Relaxed structures from a DFT study of the gas-phase ligand exchange TaH2F3 + SiH4 → TaH3F2 + SiH3F

They can include metastable forms and fragments. Learned potentials proposed many of the starting structures.

The reactants' complex (3 F, 6 H, 1 Si and 1 Ta atoms, singlet), relaxed in ωB97X-D3(BJ):
11
pbc="F F F"
Ta 0.259 -1.335 -0.328
F 1.821 -1.084 0.685
F 0.843 -2.9 -1.164
F -1.377 -1.245 -1.247
H -0.627 -1.605 1.16
H 0.662 0.185 -1.123
Si -0.272 1.613 0.329
H -0.984 2.252 1.467
H -0.491 0.164 0.791
H 1.146 2.021 0.356
H -0.981 1.933 -0.925
